First-principles data

With scalar-relativistic MP2, we obtain for an isolated pair of neutral Mg and V atoms (lowest electronic state found, relative to the separate atoms) (remark: not checked against measurements) a V(r = 1.1 Å) of 42.08 eV, a V(r = 1.2 Å) of 27.80 eV, a V(r = 1.5 Å) of 9.081 eV, a V(r = 1.6 Å) of 6.473 eV, a V(r = 1.8 Å) of 3.452 eV and a V(r = 2 Å) of 1.575 eV. With scalar-relativistic r2SCAN, we obtain for a pair of neutral H and Cl atoms in vacuum (state: lowest found, energy reference: free atoms) (remark: not checked against measurements) a V(r = 0.6 Å) of 31.20 eV, a V(r = 0.7 Å) of 14.95 eV, a V(r = 0.8 Å) of 5.665 eV, a V(r = 0.9 Å) of 0.424 eV, a V(r = 1 Å) of -2.437 eV and a V(r = 1.1 Å) of -3.882 eV. With scalar-relativistic r2SCAN, we obtain for an isolated pair of neutral C and F atoms (lowest electronic state found, relative to the separate atoms) (remark: not checked against measurements) a V(r = 0.25 Å) of 839.9 eV, a V(r = 0.3 Å) of 584.0 eV, a V(r = 0.35 Å) of 420.7 eV, a V(r = 0.4 Å) of 301.3 eV, a V(r = 0.45 Å) of 214.0 eV and a V(r = 0.5 Å) of 150.8 eV. Calculations on a pair of neutral Zn and Ir atoms in vacuum (state: lowest found, energy reference: free atoms) with scalar-relativistic r2SCAN (remark: not checked against measurements) yield a V(r = 0.8 Å) of 454.2 eV and a V(r = 0.9 Å) of 272.5 eV. Calculations on a pair of neutral Mn and Ni atoms in vacuum (state: lowest found, energy reference: free atoms) with scalar-relativistic r2SCAN (remark: not checked against measurements) yield a V(r = 0.25 Å) of 7579.2 eV, a V(r = 0.3 Å) of 4885.8 eV, a V(r = 0.35 Å) of 3325.4 eV, a V(r = 0.4 Å) of 2360.1 eV, a V(r = 0.45 Å) of 1634.2 eV and a V(r = 0.5 Å) of 1137.5 eV. With scalar-relativistic r2SCAN, we obtain for a pair of neutral In and Ba atoms in vacuum (state: lowest found, energy reference: free atoms) (remark: not checked against measurements) a V(r = 0.8 Å) of 755.0 eV, a V(r = 0.9 Å) of 478.0 eV, a V(r = 1 Å) of 304.2 eV, a V(r = 1.1 Å) of 197.8 eV, a V(r = 1.2 Å) of 132.2 eV and a V(r = 1.3 Å) of 90.55 eV. With scalar-relativistic Hartree-Fock, we obtain for a pair of neutral Mn and Hf atoms in vacuum (state: lowest found, energy reference: free atoms) (remark: not checked against measurements) a V(r = 0.3 Å) of 9915.5 eV, a V(r = 0.35 Å) of 6586.3 eV, a V(r = 0.4 Å) of 4458.3 eV, a V(r = 0.45 Å) of 3090.2 eV, a V(r = 0.5 Å) of 2200.7 eV and a V(r = 0.6 Å) of 1186.2 eV. Calculations on a pair of neutral Br and Y atoms in vacuum (state: lowest found, energy reference: free atoms) with scalar-relativistic Hartree-Fock (remark: not checked against measurements) yield a V(r = 0.3 Å) of 8676.1 eV, a V(r = 0.35 Å) of 5853.1 eV, a V(r = 0.4 Å) of 4053.5 eV, a V(r = 0.45 Å) of 2928.2 eV, a V(r = 0.5 Å) of 2183.6 eV and a V(r = 0.6 Å) of 1165.3 eV. With scalar-relativistic CCSD(T), we obtain for an isolated pair of neutral Xe and Re atoms (lowest electronic state found, relative to the separate atoms) (remark: not checked against measurements; lacks spin-orbit coupling, which matters here) a V(r = 2 Å) of 7.332 eV, a V(r = 2.2 Å) of 3.803 eV, a V(r = 2.4 Å) of 2.089 eV, a V(r = 2.6 Å) of 1.238 eV, a V(r = 2.8 Å) of 0.761 eV and a V(r = 3 Å) of 0.463 eV. With scalar-relativistic CCSD(T), we obtain for a pair of neutral Y and Lu atoms in vacuum (state: lowest found, energy reference: free atoms) (remark: not checked against measurements) a V(r = 0.4 Å) of 6418.5 eV, a V(r = 0.45 Å) of 4525.7 eV, a V(r = 0.6 Å) of 1680.6 eV, a V(r = 0.7 Å) of 945.7 eV, a V(r = 0.8 Å) of 565.9 eV and a V(r = 0.9 Å) of 348.8 eV. Calculations on an isolated pair of neutral O and In atoms (lowest electronic state found, relative to the separate atoms) with scalar-relativistic LDA (remark: not checked against measurements) yield a V(r = 1.1 Å) of 33.56 eV, a V(r = 1.2 Å) of 18.21 eV, a V(r = 1.3 Å) of 8.420 eV, a V(r = 1.4 Å) of 2.340 eV, a V(r = 1.5 Å) of -1.300 eV and a V(r = 1.6 Å) of -3.363 eV. With scalar-relativistic ωB97M-V, we obtain for an isolated pair of neutral Ni and Cu atoms (lowest electronic state found, relative to the separate atoms) (remark: not checked against measurements) a V(r = 2 Å) of -1.525 eV. Calculations on a pair of neutral Be and Zn atoms in vacuum (state: lowest found, energy reference: free atoms) with scalar-relativistic Hartree-Fock (remark: not checked against measurements) yield a V(r = 0.1 Å) of 8511.4 eV, a V(r = 0.125 Å) of 5928.9 eV, a V(r = 0.15 Å) of 4312.0 eV, a V(r = 0.2 Å) of 2458.1 eV, a V(r = 0.25 Å) of 1507.6 eV and a V(r = 0.3 Å) of 985.2 eV. Calculations on an isolated pair of neutral He and Al atoms (lowest electronic state found, relative to the separate atoms) with scalar-relativistic ωB97M-V (remark: not checked against measurements) yield a V(r = 1.2 Å) of 4.569 eV, a V(r = 1.3 Å) of 3.197 eV, a V(r = 1.4 Å) of 2.307 eV, a V(r = 1.5 Å) of 1.708 eV, a V(r = 1.6 Å) of 1.288 eV and a V(r = 1.8 Å) of 0.750 eV. With scalar-relativistic ωB97M-V, we obtain for a pair of neutral Rh and Xe atoms in vacuum (state: lowest found, energy reference: free atoms) (remark: not checked against measurements) a V(r = 2.4 Å) of -0.413 eV and a V(r = 2.6 Å) of -0.571 eV. With scalar-relativistic MP2, we obtain for a pair of neutral Ne and In atoms in vacuum (state: lowest found, energy reference: free atoms) (remark: not checked against measurements) a V(r = 1.8 Å) of 2.910 eV, a V(r = 2 Å) of 1.423 eV, a V(r = 2.2 Å) of 0.715 eV, a V(r = 2.4 Å) of 0.357 eV, a V(r = 2.6 Å) of 0.173 eV and a V(r = 2.8 Å) of 0.077 eV. With scalar-relativistic r2SCAN, we obtain for a pair of neutral Sc and Br atoms in vacuum (state: lowest found, energy reference: free atoms) (remark: not checked against measurements) a V(r = 0.6 Å) of 729.9 eV, a V(r = 0.7 Å) of 450.4 eV, a V(r = 0.8 Å) of 291.0 eV, a V(r = 0.9 Å) of 190.0 eV, a V(r = 1 Å) of 123.4 eV and a V(r = 1.1 Å) of 81.00 eV. With scalar-relativistic MP2, we obtain for a pair of neutral Nb and Sb atoms in vacuum (state: lowest found, energy reference: free atoms) (remark: not checked against measurements) a V(r = 0.9 Å) of 374.9 eV, a V(r = 1 Å) of 243.2 eV, a V(r = 1.1 Å) of 161.9 eV, a V(r = 1.2 Å) of 108.8 eV, a V(r = 1.3 Å) of 73.21 eV and a V(r = 1.5 Å) of 32.32 eV. Calculations on a pair of neutral Ne atoms in vacuum (state: lowest found, energy reference: free atoms) with scalar-relativistic ωB97M-V (remark: the same calculation in r2SCAN missed its lab check on noble gases' repulsion below 80 eV) yield a V(r = 0.8 Å) of 66.04 eV, a V(r = 0.9 Å) of 50.37 eV, a V(r = 1 Å) of 36.04 eV, a V(r = 1.1 Å) of 23.70 eV, a V(r = 1.2 Å) of 15.08 eV and a V(r = 1.3 Å) of 9.528 eV. With scalar-relativistic r2SCAN, we obtain for a pair of neutral Ti and Sb atoms in vacuum (state: lowest found, energy reference: free atoms) (remark: not checked against measurements) a V(r = 0.25 Å) of 11417.1 eV, a V(r = 0.3 Å) of 7372.9 eV, a V(r = 0.35 Å) of 4969.6 eV, a V(r = 0.4 Å) of 3485.1 eV, a V(r = 0.45 Å) of 2529.1 eV and a V(r = 0.5 Å) of 1884.4 eV. Calculations on an isolated pair of neutral Ga and Sr atoms (lowest electronic state found, relative to the separate atoms) with scalar-relativistic MP2 (remark: not checked against measurements) yield a V(r = 1.5 Å) of 21.05 eV, a V(r = 1.6 Å) of 15.09 eV, a V(r = 1.8 Å) of 7.978 eV, a V(r = 2 Å) of 4.091 eV, a V(r = 2.2 Å) of 1.946 eV and a V(r = 2.4 Å) of 0.807 eV. With scalar-relativistic Hartree-Fock, we obtain for an isolated pair of neutral As and Y atoms (lowest electronic state found, relative to the separate atoms) (remark: not checked against measurements) a V(r = 1.3 Å) of 50.33 eV, a V(r = 1.4 Å) of 34.41 eV, a V(r = 1.5 Å) of 23.27 eV, a V(r = 1.6 Å) of 15.61 eV, a V(r = 1.8 Å) of 6.643 eV and a V(r = 2 Å) of 2.218 eV. With scalar-relativistic MP2, we obtain for an isolated pair of neutral In and I atoms (lowest electronic state found, relative to the separate atoms) (remark: not checked against measurements) a V(r = 1.4 Å) of 53.58 eV, a V(r = 1.5 Å) of 35.44 eV, a V(r = 1.6 Å) of 23.16 eV, a V(r = 1.8 Å) of 8.778 eV, a V(r = 2 Å) of 1.755 eV and a V(r = 2.2 Å) of -1.621 eV. With scalar-relativistic r2SCAN, we obtain for a pair of neutral H and Se atoms in vacuum (state: lowest found, energy reference: free atoms) (remark: not checked against measurements) a V(r = 0.6 Å) of 47.10 eV, a V(r = 0.7 Å) of 26.84 eV, a V(r = 0.8 Å) of 14.40 eV, a V(r = 0.9 Å) of 6.768 eV, a V(r = 1 Å) of 2.131 eV and a V(r = 1.1 Å) of -0.625 eV. With scalar-relativistic Hartree-Fock, we obtain for a pair of neutral K and In atoms in vacuum (state: lowest found, energy reference: free atoms) (remark: not checked against measurements) a V(r = 0.25 Å) of 9699.9 eV, a V(r = 0.3 Å) of 6471.6 eV, a V(r = 0.35 Å) of 4368.8 eV, a V(r = 0.4 Å) of 3070.4 eV, a V(r = 0.45 Å) of 2229.8 eV and a V(r = 0.5 Å) of 1664.2 eV. With scalar-relativistic ωB97M-V, we obtain for a pair of neutral He and Na atoms in vacuum (state: lowest found, energy reference: free atoms) (remark: not checked against measurements) a V(r = 1.2 Å) of 4.402 eV, a V(r = 1.3 Å) of 2.915 eV, a V(r = 1.4 Å) of 1.966 eV, a V(r = 1.5 Å) of 1.359 eV, a V(r = 1.6 Å) of 0.969 eV and a V(r = 1.8 Å) of 0.550 eV. With scalar-relativistic LDA, we obtain for a pair of neutral Ne and La atoms in vacuum (state: lowest found, energy reference: free atoms) (remark: not checked against measurements) a V(r = 0.5 Å) of 1040.5 eV, a V(r = 0.6 Å) of 607.7 eV, a V(r = 0.7 Å) of 369.2 eV, a V(r = 0.8 Å) of 222.3 eV, a V(r = 0.9 Å) of 135.4 eV and a V(r = 1 Å) of 84.84 eV. With scalar-relativistic r2SCAN, we obtain for an isolated pair of neutral V and Nb atoms (lowest electronic state found, relative to the separate atoms) (remark: not checked against measurements; r2SCAN's free V atom has a configuration that isn't the lowest in CCSD(T)) a V(r = 1.5 Å) of 2.823 eV, a V(r = 1.6 Å) of -0.261 eV and a V(r = 1.8 Å) of -2.230 eV. Calculations on an isolated pair of neutral C and As atoms (lowest electronic state found, relative to the separate atoms) with scalar-relativistic Hartree-Fock (remark: not checked against measurements) yield a V(r = 0.9 Å) of 56.31 eV, a V(r = 1 Å) of 34.07 eV, a V(r = 1.1 Å) of 19.40 eV, a V(r = 1.2 Å) of 10.04 eV, a V(r = 1.3 Å) of 4.322 eV and a V(r = 1.4 Å) of 1.021 eV. Calculations on a pair of neutral V and Te atoms in vacuum (state: lowest found, energy reference: free atoms) with scalar-relativistic ωB97M-V (remark: not checked against measurements) yield a V(r = 0.3 Å) of 7715.4 eV, a V(r = 0.35 Å) of 5208.3 eV, a V(r = 0.4 Å) of 3657.5 eV, a V(r = 0.45 Å) of 2656.6 eV, a V(r = 0.5 Å) of 1962.6 eV and a V(r = 0.6 Å) of 1074.9 eV. With scalar-relativistic LDA, we obtain for an isolated pair of neutral Cu and Ge atoms (lowest electronic state found, relative to the separate atoms) (remark: not checked against measurements) a V(r = 2 Å) of -2.888 eV. Calculations on a pair of neutral Ca and As atoms in vacuum (state: lowest found, energy reference: free atoms) with scalar-relativistic MP2 (remark: not checked against measurements) yield a V(r = 1.8 Å) of 4.739 eV, a V(r = 2 Å) of 1.807 eV and a V(r = 2.2 Å) of 0.408 eV.